compound & space group & method & energy of mixing from Mg5ZnO6 and Cd5ZnO6 in the C2/m structure [meV/atom] \\
\hline
MgCd4ZnO6 & Cm & GGA-PBE & 26.02 \\